According to r2SCAN+rVV10, the point defect S_Se× (site 2 of 2) in ReW3S4Se4 (Pmm2) (pure-element reservoirs, 24-atom supercell) has a defect formation enthalpy ΔH<sub>f</sub> of -0.60 eV.